First-principles data

MACE-MPA-0 (machine-learned potential) predicts that monoclinic niobium titanium oxide (Nb₂TiO₆) (space group C2/c) has a formation energy of -2.7 eV per atom.

optB88-vdW gives tetragonal lanthanum iridium oxide (La₂IrO₅) (space group I4/m) (remark: doubtful: it includes the strain energy of another functional's geometry) a formation energy of -2.8 eV per atom.

DFT (PBEsol) predicts that tetragonal V₂Mn₄GeSi (space group P4/mmm) has a formation energy of -0.4 eV per atom.

TM gives AuCd-type MoPt a formation energy of -0.3 eV per atom.